DFT (PBEsol) run on CaScSb2 (space group I4/mmm), +1.2% biaxial strain in the (001) plane finished: density of states within about 0.2 eV of the Fermi level = 0.751 states/eV per atom, energy relative to the unstrained cell = 1.883 meV/atom, mean in-plane stress, positive in tension = 1.069 GPa